DFT results

When Rb3Y3PuTe8 in R-3m, #166 is calculated with r²SCAN+rVV10, the field gradient Vzz (Rb) is -3.33 ×10²¹ V/m², the field gradient's asymmetry (Rb) is 0.41, the quadrupole coupling size (Rb) is 10.8 MHz, the highest NQR line (Rb) is 5.53 MHz, the field gradient Vzz (Y) is -0.40 ×10²¹ V/m² and the field gradient's asymmetry (Y) is 0.56.